gaseous Ir(acac)(chd)⁺, doublet, cation of: (acetylacetonato)(1,3-cyclohexadiene)iridium by ωB97X-D3(BJ) → energy of zero-point vibrations 6.563 eV
gaseous SiCl3⁺, singlet, cation of: silicon trichloride by ωB97X-D3(BJ) → energy of zero-point vibrations 0.164 eV
gaseous Sn(SiH3)⁻, triplet, anion of: (silyl)tin by ωB97X-D3(BJ) → energy of zero-point vibrations 0.631 eV, lowest harmonic wavenumber ν̃_min 283 cm⁻¹, largest harmonic wavenumber 2089 cm⁻¹
gaseous ZrCl3(NHtBu), name: (tert-butylamido)trichlorozirconium by ωB97X-D3(BJ) → energy of zero-point vibrations 3.871 eV
gaseous PbO2⁺, doublet, rearranged, cation of: lead dioxide by ωB97X-D3(BJ) → energy of zero-point vibrations 0.128 eV
gaseous TeCl(OEt)⁻, doublet, anion of: chloro(ethoxo)tellurium by ωB97X-D3(BJ) → energy of zero-point vibrations 1.909 eV
gaseous AlMeCl⁻, singlet, anion of: chloro(methyl)aluminium by ωB97X-D3(BJ) → energy of zero-point vibrations 0.957 eV, lowest harmonic wavenumber ν̃_min 102 cm⁻¹, largest harmonic wavenumber 3080 cm⁻¹
gaseous SrCp, name: (cyclopentadienyl)strontium by ωB97X-D3(BJ) → energy of zero-point vibrations 2.272 eV